* SrCuF<sub>4</sub> (Cmc2<sub>1</sub>, orthorhombic): r2SCAN and HSE06 elastic stiffness constant C<sub>44</sub> 22.3 GPa, elastic stiffness constant C<sub>55</sub> 36.2 GPa, elastic stiffness constant C<sub>66</sub> 29.6 GPa
* BaNb<sub>2</sub>O<sub>3</sub>(PO<sub>4</sub>)<sub>2</sub> (R-3m, rhombohedral), conduction electrons: r2SCAN with spin–orbit coupling S (900 K, doping 1e+18 cm⁻³) -784 μV K⁻¹, S (900 K, doping 1e+19 cm⁻³) -586 μV K⁻¹, S (900 K, doping 1e+20 cm⁻³) -391 μV K⁻¹, S (900 K, doping 1e+21 cm⁻³) -210 μV K⁻¹
* SrZn2 (Imma): r²SCAN one-dimensional r.m.s. amplitude of vibration of strontium atoms at 0 K 0.047 Å, one-dimensional r.m.s. amplitude of vibration of zinc atoms at 0 K 0.053 Å
* Gd<sub>2</sub>TiO<sub>5</sub> (Pnma, orthorhombic): r²SCAN avg. on-site spring constant k of Gd 209 N/m, avg. on-site spring constant k of Ti 480 N/m, avg. on-site spring constant k of O 191 N/m
* KMgBr<sub>2</sub>Cl (P2<sub>1</sub>/m, monoclinic): r²SCAN RMS displacement per Cartesian direction of Br atoms at 0 K 5.0 pm, RMS displacement per Cartesian direction of Br atoms at 300 K 13.4 pm
* Cu<sub>2</sub>GaAlTe<sub>4</sub> (I-42m, tetragonal): r2SCAN+rVV10 one-dimensional r.m.s. amplitude of vibration of copper atoms at 298 K 0.125 Å, one-dimensional r.m.s. amplitude of vibration of gallium atoms at 298 K 0.107 Å, one-dimensional r.m.s. amplitude of vibration of aluminum atoms at 298 K 0.106 Å, one-dimensional r.m.s. amplitude of vibration of tellurium atoms at 298 K 0.101 Å
* lead zirconate titanate 50/50 (Cm, monoclinic): r²SCAN (remark: signs depend on the cell's orientation) linear electro-optic coefficient r<sub>42</sub> -3.81 pm/V, linear electro-optic coefficient r<sub>51</sub> 3.63 pm/V, linear electro-optic coefficient r<sub>62</sub> 1.17 pm/V, linear electro-optic coefficient r<sub>21</sub> 0.48 pm/V
* Ca<sub>2</sub>ZnO<sub>3</sub> (Cmc2<sub>1</sub>, orthorhombic), T/K = 300: r²SCAN lattice thermal conductivity κ<sub>L</sub> 11 W m⁻¹ K⁻¹, lattice thermal conductivity without isotope scattering 12 W m⁻¹ K⁻¹, lattice thermal conductivity at a grain size of 100 nm 7.4 W m⁻¹ K⁻¹, lattice heat diffusivity 4.9 mm²/s, ρc_v 2.33 MJ/(m³ K), heat-capacity-weighted anharmonic linewidth-to-frequency ratio in percent 2.1
* CuGa<sub>3</sub>As<sub>2</sub>Te<sub>2</sub> (P-4m2, tetragonal): r2SCAN with spin–orbit coupling (remark: The undoped crystal's own electrons and holes change the coefficient by 10 μV/K or more up to 10¹⁹ per cm³ at 600 K and up to 10¹⁹ at 900 K, and the second set's often at heavier doping and lower temperature too. Those values, of which some even have their sign reversed, hang on the gap, and on giving electrons and holes the same relaxation time. r2SCAN usually makes a gap too narrow. HSE06 gives these bands a gap of 0.80 eV) undoped conductivity σ along lattice vector a divided by scattering time τ at 300 K 0.0023 ×10¹⁸ per Ω m s, undoped conductivity σ along lattice vector a divided by scattering time τ at 600 K 0.16 ×10¹⁸ per Ω m s, undoped conductivity σ along lattice vector a divided by scattering time τ at 900 K 1.0 ×10¹⁸ per Ω m s, intrinsic electrical conductivity in the c direction divided by the relaxation time at 300 K 0.0017 ×10¹⁸ per Ω m s, intrinsic electrical conductivity in the c direction divided by the relaxation time at 600 K 0.13 ×10¹⁸ per Ω m s, intrinsic electrical conductivity in the c direction divided by the relaxation time at 900 K 0.73 ×10¹⁸ per Ω m s
* Cu<sub>2</sub>CdO<sub>4</sub> (I4<sub>1</sub>/a, tetragonal): r²SCAN static dielectric constant κ 13.6
* Na4Mg(SCN)6 (P-31c): HSE ε<sub>inf</sub> 2.69, refraction index 1.64, optical anisotropy Δn 0.150, reflectivity below the band gap 0.059, electronic polarizability α<sub>e</sub> 38.3 Å³ per formula unit
* Y<sub>2</sub>Rh<sub>2</sub>CuSi<sub>3</sub> (Amm2, orthorhombic): r²SCAN plasma frequency along the a axis 4.0 eV, Drude plasma frequency along b 3.3 eV, plasma energy along the c axis 4.3 eV